First-principles data

crystal; symmetry; method; remark; lead of parallel spins over the best other order [meV per magnetic atom]
Ti3Ta3Mn6Ge5Si; P-62m; r²SCAN; the magnetic order is undecided; 0.0
Mn-Be-Al compound MnBe6Al2; Imm2; r²SCAN; -; -222
LiZr8CoPd8Pb8; P-42m; r²SCAN; -; -7
magnesium manganese rhodium phosphide (MgMn2Rh2P4); P2_1/m; r²SCAN+rVV10; -; -128.4
Nb2SeS2; C2221; r²SCAN+rVV10; -; -17
manganese iridium arsenide (MnIrAs); F-43m; r²SCAN; -; 41
praseodymium yttrium chromium silicide (PrYCr4Si4); P4/mmm; r²SCAN; 4f moments left out; -310
copper mercury oxide (CuHgO2); P4_12_12; r²SCAN+U; -; -114
MnGeSi2N5; P21/m; r²SCAN; -; -119
Ta2Mn3Fe; P63/mmc; r²SCAN; -; -56
NaFe4In2SbO12; Pmma; r²SCAN+U; -; -204
iron ruthenium oxide (FeRuO4); P2_1/c; r²SCAN; -; -36
manganese zinc arsenide (Mn2ZnAs2); P4_2/nmc; r²SCAN; -; -425
Y-Fe-Ir compound Y2Fe3Ir; R-3m; r²SCAN; -; 129
Y-Cr compound YCr; Pm-3m; r²SCAN; -; -379
YMnSiO5; C2/c; r²SCAN; -; -9
Fe-Rh-Pd compound Fe4Rh3Pd; Im-3m; r²SCAN; -; 36
Ni2Pd6B; Fm-3m; r²SCAN; -; -96
iron gallium chromium oxide (Fe2GaCrO6); Cm; r²SCAN+U; -; -145
Mn2Ni2SiSb; I-42d; r²SCAN; -; 180
holmium chromium oxide (HoCr2O5); P2_1/c; r²SCAN+U; 4f moments left out; -1
bismuth nickel titanium oxide (BiNi2TiO6); R3; r²SCAN+U+rVV10; -; -11
erbium manganese silicide (ErMnSi); P4/nmm; r²SCAN; 4f moments left out; -154
yttrium zinc ruthenium oxide (Y2ZnRuO6); P2_1/c; r²SCAN; -; -3.6